Calculated properties

Task: estimate the rMS-RPBEl result for L12 Pt3Ag in Pm-3m, no. 221.
Answer: electronic density of states near the Fermi level (within about 0.4 eV) 0.880 states/eV per atom

Task: estimate the r2SCAN+D3(BJ)-ATM result for an isolated sheet of Hf2Zr2S5Te3 in Pm, no. 6 (1 monolayer) (remark: doubtful: the gap is so narrow that the bands may be crossed or inverted).
Answer: calculated band gap Eg 0.02 eV

Task: estimate the evGW@r2SCAN result for Cd2Zn2S3Se in Amm2, no. 38.
Answer: calculated largest Eg near the Fermi energy 2.180 eV and calculated ε(lowest unoccupied) − ε(highest occupied) 2.180 eV

Task: estimate the hybrid DFT (HSE06) result for Au substituting for Ni in L12 Ni3Ge in Pm-3m (16.7% Au).
Answer: electronic density of states near the Fermi level (within about 0.4 eV) 0.343 states/eV per atom

Q: What does DFT (LDA) give for Li2YLuF8 in I-4, no. 82 (remark: doubtful: it includes the strain energy of another functional's geometry)?
A: The formation enthalpy is -3.96 eV/atom.

Q: What does hybrid DFT (HSE06) give for AlSnS2 (11-20) in R-3m, no. 166 (slab thickness = 8.6 Å)?
A: The calculated band gap Eg is 0.00 eV.

Task: estimate the MS-B86bl result for Fe2RhAu (100) in I4/mmm, no. 139 (slab thickness = 7.6 Å).
Answer: net magnetic moment μ 1.78 μB/atom

Task: estimate the PBE0-1/3 result for a Ge_N center in Hf2N2Se in P63/mmc, no. 194 (sublattice concentration 1/16) (remark: doubtful).
Answer: calculated largest Eg near the Fermi energy 1.580 eV and calculated ε(lowest unoccupied) − ε(highest occupied) 1.580 eV

Task: estimate the PET-OMat-S (machine-learned potential) result for TiFe2Co5 in I4/mmm.
Answer: formation enthalpy -0.11 eV/atom

Task: estimate the hybrid DFT (HSE06) result for Li2TeF6 in P312.
Answer: calculated band gap Eg 4.64 eV

Q: What does rigid-ion Morse (force field) give for a (311)-oriented surface of lithium oxide (Li2O) in Fm-3m, no. 225 (slab thickness = 18.0 Å)?
A: The surface energy γ is 1.45 J m-2.

Task: estimate the DFT-PBEsol result for a neutral As vacancy (site 3 of 3) in InAl4P2As3 in Cm (30-atom cell, from the pure elements).
Answer: formation energy E_f 4.03 eV

Q: What does HISS give for ScIn4N5 (010) in Cm, no. 8 (slab thickness = 5.3 Å)?
A: The calculated band gap Eg is 1.95 eV.

Q: What does DFT (r2SCAN) give for a Ni_Cu center in CaCu3Ir4O12 in Im-3, no. 204 (sublattice concentration 1/6)?
A: The cell parameter a is 7.436 Å, the mean distance between the dopant and its 4 nearest neighbours is 1.856 Å and the ΔV/V (per-atom volumes) is -0.382 %.

Q: What does PET-MAD-S 1.6+D3(BJ) (machine-learned potential) give for the (100) surface of Zr2TiO6 in P42/mnm (7.1 Å film)?
A: The surface energy γ is 1.48 J m-2.

Task: estimate the DFT (r2SCAN) result for an Al_Pb center in orthorhombic cesium lead chloride in Pnma, no. 62 (25% Al-doped) (remark: doubtful).
Answer: net magnetic moment of the simulation cell (spin only) 0.333 μB and highest spin magnetic moment among all atomic sites 0.060 μB

Q: What does DFT-PBEsol give for Ge substituting for Al (site 6 of 7) in GaAl7P3As5 in Pm (1 in 14)?
A: The ΔE_sub is 1.70 eV.

Task: estimate the hybrid DFT (HSE06) result for As substituting for N (3-fold site) in P4N6O in Pnnm (1 in 24).
Answer: calculated largest Eg near the Fermi energy 5.085 eV and calculated ε(lowest unoccupied) − ε(highest occupied) 5.085 eV

Q: What does MACE-MPA-0 (machine-learned potential) give for the (11-20) surface of HfTaVC2 in R3m (9.3 Å film)?
A: The surface energy γ is 2.32 J m-2.

Task: estimate the hybrid DFT (HSE06) result for a Cu_Sc center (site 2 of 3) in monoclinic scandium oxide (sublattice concentration 1/12) (remark: doubtful: the result may have an error that comes from the set-up or the analysis).
Answer: mean distance between the dopant and its 6 nearest neighbours 2.158 Å

Task: estimate the r2SCAN+rVV10 result for a neutral Se-on-Mo antisite (site 2 of 2) in Mo2SnSe6 in Cm (27-atom cell).
Answer: average nearest-neighbor outward relaxation at the defect site 0.117 Å and greatest distance moved by any host atom 0.541 Å

Task: estimate the BEEF-vdW result for SrMgAgSn2 (100) in I-4m2, no. 119 (slab thickness = 9.2 Å).
Answer: electron work function 3.76 eV

Q: What does PET-OMat-S (machine-learned potential) give for a neutral Zr_Hf center in MgHfZr6 in P4/mmm, no. 123 (32-atom supercell, referenced to the pure elements)?
A: The formation energy E_f is 0.05 eV.

Task: estimate the r2SCAN+SOC result for Sc4HfRu (110) in P4/mmm, no. 123 (slab thickness = 9.0 Å).
Answer: electron work function 3.43 eV